First-principles data

We ran HSE on cubic GaN and found that its calculated Eg is 3.0 eV. Experimentally, it has a band gap of 3.3 eV (cubic).

We ran GGA-PBEsol on La3ZnGa2 [P4/mmm, tetragonal] and found that its density of electronic states g(E) within roughly 0.2 eV on either side of the Fermi level is 0.900 states/eV per atom, its G_VRH is 24.65 GPa, its VRH Young's modulus is 64.34 GPa, its c11 is 74.08 GPa, its c12 is 41.14 GPa and its c13 is 47.54 GPa.

When MgCN2 [R-3m, rhombohedral] ([0001] axis strained uniaxially by +0.5%) is calculated with HSE, the average volume per atom is 11 Å^3/atom.

When V3Ni2 [I4/mmm, tetragonal] is calculated with MEAM (force field), the frequency of the lowest Γ-point optical mode (negative values denote imaginary frequencies) is 88.02 cm^-1.